Fm-3m HfN(100) on P63mc AlN(10-10); r²SCAN+rVV10; smallest cross-interface atomic separation: 2.29 angstrom; interface dipole Δ: -1.28 eV